Calculated properties

Compound  Symmetry  Case  Theory  N(E) within ~0.2 eV of EF [states/eV per atom]
(100)-oriented tetragonal CaRh2GaGe surface  I4mm  4.2 Å thick  r2SCAN+SOC  0.665